Computed values

Au2 La3 N1 (Cmcm) by r2SCAN+rVV10 → imaginary part of the interband dielectric function averaged over 800–2500 nm 32.4, average 700–1350 nm optical absorption per particle volume for a small spherical nanoparticle in water 7.1 μm² per μm³, average 400–700 nm optical absorption per particle volume for a small spherical nanoparticle in water 27.9 μm² per μm³
SmIrSb (Pnma) by r2SCAN → imaginary part of the interband dielectric function averaged over 800–2500 nm 21.7, average 700–1350 nm optical absorption per particle volume for a small spherical nanoparticle in water 7.4 μm² per μm³, average 400–700 nm optical absorption per particle volume for a small spherical nanoparticle in water 14.6 μm² per μm³
B1 Se3 Y4 (Cmmm) by r2SCAN → imaginary part of the interband dielectric function averaged over 800–2500 nm 8.3, average 700–1350 nm optical absorption per particle volume for a small spherical nanoparticle in water 10.7 μm² per μm³, average 400–700 nm optical absorption per particle volume for a small spherical nanoparticle in water 18.0 μm² per μm³
SrCuGe3 (I4mm) by r2SCAN → imaginary part of the interband dielectric function averaged over 800–2500 nm 31.6, average 700–1350 nm optical absorption per particle volume for a small spherical nanoparticle in water 3.5 μm² per μm³, average 400–700 nm optical absorption per particle volume for a small spherical nanoparticle in water 12.5 μm² per μm³
N2 Si1 Ti3 (P6₃/mmc) by r2SCAN → imaginary part of the interband dielectric function averaged over 800–2500 nm 57.5, average 700–1350 nm optical absorption per particle volume for a small spherical nanoparticle in water 2.72 μm² per μm³, average 400–700 nm optical absorption per particle volume for a small spherical nanoparticle in water 19.3 μm² per μm³
MnFeCo2 (P4/mmm) by r2SCAN → imaginary part of the interband dielectric function averaged over 800–2500 nm 29.2, average 700–1350 nm optical absorption per particle volume for a small spherical nanoparticle in water 4.9 μm² per μm³, average 400–700 nm optical absorption per particle volume for a small spherical nanoparticle in water 11.2 μm² per μm³
Cu3 Pt1 Sr4 (Pmm2) by r2SCAN → imaginary part of the interband dielectric function averaged over 800–2500 nm 20.4, average 700–1350 nm optical absorption per particle volume for a small spherical nanoparticle in water 8.9 μm² per μm³, average 400–700 nm optical absorption per particle volume for a small spherical nanoparticle in water 30.3 μm² per μm³
Co7 Fe1 (Fm-3m) by r2SCAN → imaginary part of the interband dielectric function averaged over 800–2500 nm 29.9, average 700–1350 nm optical absorption per particle volume for a small spherical nanoparticle in water 4.2 μm² per μm³, average 400–700 nm optical absorption per particle volume for a small spherical nanoparticle in water 15.2 μm² per μm³
Ge1 Pd1 Ti1 (P-62m) by r2SCAN → imaginary part of the interband dielectric function averaged over 800–2500 nm 37.6, average 700–1350 nm optical absorption per particle volume for a small spherical nanoparticle in water 4.2 μm² per μm³, average 400–700 nm optical absorption per particle volume for a small spherical nanoparticle in water 14.5 μm² per μm³
Si1 Ti3 (P4₂/n) by r2SCAN → imaginary part of the interband dielectric function averaged over 800–2500 nm 40.1, average 700–1350 nm optical absorption per particle volume for a small spherical nanoparticle in water 4.8 μm² per μm³, average 400–700 nm optical absorption per particle volume for a small spherical nanoparticle in water 15.1 μm² per μm³
CaCu2Ga2 (I4/mmm) by r2SCAN → imaginary part of the interband dielectric function averaged over 800–2500 nm 25.0, average 700–1350 nm optical absorption per particle volume for a small spherical nanoparticle in water 4.3 μm² per μm³, average 400–700 nm optical absorption per particle volume for a small spherical nanoparticle in water 31.3 μm² per μm³
Hg1 N2 Ti3 (P6₃/mmc) by r2SCAN → imaginary part of the interband dielectric function averaged over 800–2500 nm 47.7, average 700–1350 nm optical absorption per particle volume for a small spherical nanoparticle in water 4.3 μm² per μm³, average 400–700 nm optical absorption per particle volume for a small spherical nanoparticle in water 17.0 μm² per μm³
N4 Sc2 Zr3 (C2/m) by r2SCAN → imaginary part of the interband dielectric function averaged over 800–2500 nm 30.9, average 700–1350 nm optical absorption per particle volume for a small spherical nanoparticle in water 6.4 μm² per μm³, average 400–700 nm optical absorption per particle volume for a small spherical nanoparticle in water 27.5 μm² per μm³
Ag3 Ba2 In1 (Cm) by r2SCAN → imaginary part of the interband dielectric function averaged over 800–2500 nm 38.5, average 700–1350 nm optical absorption per particle volume for a small spherical nanoparticle in water 6.1 μm² per μm³, average 400–700 nm optical absorption per particle volume for a small spherical nanoparticle in water 28.7 μm² per μm³
Ge1 Mn1 Rh1 (Ima2) by r2SCAN → imaginary part of the interband dielectric function averaged over 800–2500 nm 29.7, average 700–1350 nm optical absorption per particle volume for a small spherical nanoparticle in water 4.4 μm² per μm³, average 400–700 nm optical absorption per particle volume for a small spherical nanoparticle in water 12.2 μm² per μm³
Co2 Ge3 Sc3 (Cmcm) by r2SCAN → imaginary part of the interband dielectric function averaged over 800–2500 nm 28.6, average 700–1350 nm optical absorption per particle volume for a small spherical nanoparticle in water 4.7 μm² per μm³, average 400–700 nm optical absorption per particle volume for a small spherical nanoparticle in water 14.3 μm² per μm³
ScTi2N2 (Immm) by r2SCAN → imaginary part of the interband dielectric function averaged over 800–2500 nm 20.0, average 700–1350 nm optical absorption per particle volume for a small spherical nanoparticle in water 7.6 μm² per μm³, average 400–700 nm optical absorption per particle volume for a small spherical nanoparticle in water 16.3 μm² per μm³
Sc1 Zr3 (P6₃/mmc) by r2SCAN → imaginary part of the interband dielectric function averaged over 800–2500 nm 42.9, average 700–1350 nm optical absorption per particle volume for a small spherical nanoparticle in water 4.3 μm² per μm³, average 400–700 nm optical absorption per particle volume for a small spherical nanoparticle in water 12.5 μm² per μm³
Mg8 Sc3 (R-3m) by r2SCAN+rVV10 → imaginary part of the interband dielectric function averaged over 800–2500 nm 41.9, average 700–1350 nm optical absorption per particle volume for a small spherical nanoparticle in water 4.6 μm² per μm³, average 400–700 nm optical absorption per particle volume for a small spherical nanoparticle in water 20.7 μm² per μm³
Pd5 Sn1 Te2 (Pbam) by r2SCAN → imaginary part of the interband dielectric function averaged over 800–2500 nm 42.7, average 700–1350 nm optical absorption per particle volume for a small spherical nanoparticle in water 5.0 μm² per μm³, average 400–700 nm optical absorption per particle volume for a small spherical nanoparticle in water 20.3 μm² per μm³
C3 Nb2 Sc1 (Pnma) by r2SCAN → imaginary part of the interband dielectric function averaged over 800–2500 nm 22.9, average 700–1350 nm optical absorption per particle volume for a small spherical nanoparticle in water 9.0 μm² per μm³, average 400–700 nm optical absorption per particle volume for a small spherical nanoparticle in water 11.2 μm² per μm³
Cu1 Rh1 Zr2 (P2₁/m) by r2SCAN → imaginary part of the interband dielectric function averaged over 800–2500 nm 44.0, average 700–1350 nm optical absorption per particle volume for a small spherical nanoparticle in water 4.8 μm² per μm³, average 400–700 nm optical absorption per particle volume for a small spherical nanoparticle in water 14.5 μm² per μm³
Bi1 Pd2 Pr5 (I4/mcm) by r2SCAN+rVV10 → imaginary part of the interband dielectric function averaged over 800–2500 nm 42.7, average 700–1350 nm optical absorption per particle volume for a small spherical nanoparticle in water 6.01 μm² per μm³, average 400–700 nm optical absorption per particle volume for a small spherical nanoparticle in water 19.8 μm² per μm³
MnNi4Zn3 (R-3m) by r2SCAN → imaginary part of the interband dielectric function averaged over 800–2500 nm 20.9, average 700–1350 nm optical absorption per particle volume for a small spherical nanoparticle in water 6.5 μm² per μm³, average 400–700 nm optical absorption per particle volume for a small spherical nanoparticle in water 20.3 μm² per μm³
Li3Ni4TiO8 (C2/m) by r2SCAN → imaginary part of the interband dielectric function averaged over 800–2500 nm 2.4, average 700–1350 nm optical absorption per particle volume for a small spherical nanoparticle in water 3.7 μm² per μm³, average 400–700 nm optical absorption per particle volume for a small spherical nanoparticle in water 3.9 μm² per μm³
N1 Ti2 Zr1 (P6₃/mmc) by r2SCAN → imaginary part of the interband dielectric function averaged over 800–2500 nm 37.8, average 700–1350 nm optical absorption per particle volume for a small spherical nanoparticle in water 5.06 μm² per μm³, average 400–700 nm optical absorption per particle volume for a small spherical nanoparticle in water 12.7 μm² per μm³
Bi2 Sc3 Se1 (Fddd) by r2SCAN → imaginary part of the interband dielectric function averaged over 800–2500 nm 11.2, average 700–1350 nm optical absorption per particle volume for a small spherical nanoparticle in water 6.5 μm² per μm³, average 400–700 nm optical absorption per particle volume for a small spherical nanoparticle in water 13.4 μm² per μm³
NiAs-type ScTe (P63/mmc) by r2SCAN+rVV10 → imaginary part of the interband dielectric function averaged over 800–2500 nm 19.2, average 700–1350 nm optical absorption per particle volume for a small spherical nanoparticle in water 12.4 μm² per μm³, average 400–700 nm optical absorption per particle volume for a small spherical nanoparticle in water 17.5 μm² per μm³
Bi3 In3 Se8 (R-3m) by r2SCAN+rVV10 → imaginary part of the interband dielectric function averaged over 800–2500 nm 3.2, average 700–1350 nm optical absorption per particle volume for a small spherical nanoparticle in water 4.2 μm² per μm³, average 400–700 nm optical absorption per particle volume for a small spherical nanoparticle in water 7.3 μm² per μm³
Ti4Mn3Pt (Pmmm) by r2SCAN → imaginary part of the interband dielectric function averaged over 800–2500 nm 37.2, average 700–1350 nm optical absorption per particle volume for a small spherical nanoparticle in water 4.0 μm² per μm³, average 400–700 nm optical absorption per particle volume for a small spherical nanoparticle in water 9.9 μm² per μm³
C5 Zr6 (C2/m) by r2SCAN → imaginary part of the interband dielectric function averaged over 800–2500 nm 17.9, average 700–1350 nm optical absorption per particle volume for a small spherical nanoparticle in water 7.09 μm² per μm³, average 400–700 nm optical absorption per particle volume for a small spherical nanoparticle in water 14.3 μm² per μm³
ordered Hf₀.₂Ti₀.₈Te₂ (C2/m) by r2SCAN+rVV10 → imaginary part of the interband dielectric function averaged over 800–2500 nm 20.0, average 700–1350 nm optical absorption per particle volume for a small spherical nanoparticle in water 6.1 μm² per μm³, average 400–700 nm optical absorption per particle volume for a small spherical nanoparticle in water 15.2 μm² per μm³